Computed values

r2SCAN+SOC predicts that Mo2IrNi [Pmm2] has a mean density of states in a window of roughly ±0.2 eV centred on EF of 0.727 states/eV per atom and a Fermi-surface average of vF of 3.995 10⁵ m/s.

optB86b-vdW gives BaCu4As2 [Cmmm] (under 20 GPa) a mean density of states in a window of roughly ±0.2 eV centred on EF of 0.338 states/eV per atom.